Calculated properties

Formula; Method; Shortest film–substrate distance [Å]; Interface dipole (ID) [eV]
hexagonal Co (10-10) deposited on BeTe (110); r²SCAN+rVV10; 2.20; 0.565
Pm-3m AuZn(100) on Fm-3m SrO(100); r²SCAN+rVV10; 2.06; 3.45
LaPt2 (100) deposited on NaCl (100); r²SCAN+rVV10; 2.98; 1.07
Fd-3m LaPt2(110) on F-43m BP(110); r²SCAN+rVV10; 2.23; -2.00
Au (110) deposited on CdSiAs2 (101); r²SCAN+rVV10; 2.32; 0.377
Ti (10-11) deposited on ScF3 (110); r²SCAN+rVV10; 2.01; -1.71
YH2 (111) deposited on SrO (100); r²SCAN+rVV10; 2.24; 1.70
PdCoO2 (01-12) deposited on cubic ZnS (110), fit 3; r²SCAN+rVV10; 2.01; -0.0667